Computed values

At the BLYP level, hexagonal SnTiHf (P-62m, hexagonal) (remark: doubtful: it includes the strain energy of another functional's geometry) shows a formation energy of -0.14 eV/atom.
According to HISS, tetragonal Pd5Mg2P2 (P4/mmm, tetragonal) has a density of states within about 0.4 eV of the Fermi level of 0.174 states/eV per atom.